According to LDA, orthorhombic Sc4BiS2 (Pnma) has a D_calc of 5.52 g/cc, an E_compound − E_competing phases of 19 meV per atom and a density of states at the Fermi level of 0.68 per eV per atom.